Computed values

La5Ge3 (P63/mcm) by PBE0 → spin moment of La 0.11 μB